When the bimolecular oxidative-addition reaction between W(CO)5(g) and SiH4(g) producing WH(SiH3)(CO)5(g) is calculated with ωB97M-V on a saddle from the learned potential OrbMol-v2 (remark: not checked against measurements; DFT didn't confirm this saddle), the electronic energy of the transition state for step 2 of 2 on the singlet pathway relative to the separated reactants is -101.3 kJ/mol.
We ran rev-vdW-DF2 on the reaction Ru(Me-amd)2(CO)2* → Ru(CH3NC(CH3)NCH2)(Me-amd)(CO)2* + H* on Ru(0001) precovered with 5.0 H per nm² (1.59 nm² cell, Me-amd: N,N'-dimethylacetamidinate) (remark: this method missed its lab check on clean surfaces' barriers; the search may have missed a lower arrangement of the layer) and found that its E_a from the adsorbed reactant is 0.68 eV, its TS energy vs. gas-phase reactant is -2.95 eV and its difference in gas-referenced transition-state energy between the covered and clean surfaces (covered − clean) is 0.05 eV.